Calculated properties

CsRbThPbS$_{4}$ (P2/m, #10) by GGA-PBEsol => calculated minimum vertical band gap 2.014 eV
CdB2PbO6 (R-3), +2.4% biaxial strain in the (10-10) plane, other dimensions held by M06-SX => calculated minimum vertical band gap 3.599 eV
BeCd$_{2}$Te$_{3}$ (P3m1, #156), ε$_{biax}$ = +2.4% in the (0001) plane by evGW0@r²SCAN => calculated minimum vertical band gap 2.192 eV
Ga$_{2}$AlP$_{2}$Sb (Cm, #8) by HSE => calculated minimum vertical band gap 1.506 eV